Computed values

| Formula | Space group | Theory | Result |
|---|---|---|---|
| RbCdFe2Br8 | C2/m | r2SCAN+U+rVV10 | magnetisation 0.27 T; spin polarisation at Fermi level -100 % |
| La2Pt2Cu | Immm | r²SCAN | mean interband ε2 from 800 to 2500 nm 30 |
| monoclinic Ag3Cl2Te2 | C2/m, No. 12 | r2SCAN+rVV10 | states at the Fermi level 0.31 per eV per atom |
| tetragonal Pd6VY | P4/mmm, No. 123 | r²SCAN | electrons per atom (filled shells, Y 4d) 2.0; band centre from the Fermi level (filled shells, Y 4d) -2.94 eV; electrons per atom (filled shells, V 3d) 3.6; band centre from the Fermi level (filled shells, V 3d) -1.98 eV; electrons per atom (filled shells, Pd 4d) 9.3; band centre from the Fermi level (filled shells, Pd 4d) -2.89 eV |
| tetragonal IrY4Zn3 | P4/mmm, No. 123 | r²SCAN | states at the Fermi level 0.67 per eV per atom |
| W2O2Te3Se4Cl8 | Cc | r2SCAN+U+rVV10 | net moment 0.1 μB/atom |
| rhombohedral Ga2Nb3S6 | R32, No. 155 | r2SCAN+rVV10 | mean Bader basin volume (Ga) 23.4 Å³; mean Bader basin volume (Nb) 13.0 Å³; mean Bader basin volume (S) 22.9 Å³ |
| orthorhombic CRu2ScSi | Cmcm, No. 63 | r²SCAN | mean Bader basin volume (Sc) 10.8 Å³; mean Bader basin volume (Ru) 17.4 Å³; mean Bader basin volume (Si) 12.5 Å³; mean Bader basin volume (C) 12.6 Å³ |
| orthorhombic Ga5Sr2Zn3 | Ibam, No. 72 | r²SCAN | permittivity at 633 nm (ε1) -3.5; permittivity at 633 nm (ε2) 21 |
| monoclinic Ca3CuGa3 | C2/m, No. 12 | r²SCAN | reflectance (450 nm) 52 %; reflectance (550 nm) 59 %; reflectance (633 nm) 61 %; reflectance (650 nm) 62 % |
| rhombohedral BrClHY | R3m, No. 160 | r2SCAN+rVV10 | energy above hull 2 meV/atom; cohesive energy 4.30 eV/atom; density 4.09 g/cm³ |
| tetragonal Co2DySi2 | I4/mmm, No. 139 | r²SCAN | resistivity times mean free path along worst axis 18.5 ×10⁻¹⁶ Ω m² |